Task: estimate the PBE result for MoVN2 (space group Imm2).
Answer: density of states N(E) averaged over approximately EF ± 0.2 eV 0.493 states/eV per atom and mean Fermi velocity ⟨vF⟩ 3.897 10⁵ m/s

Q: What does PBE give for Co2IrTa (space group P4/mmm)?
A: The density of states N(E) averaged over approximately EF ± 0.2 eV is 0.787 states/eV per atom and the mean Fermi velocity ⟨vF⟩ is 3.107 10⁵ m/s.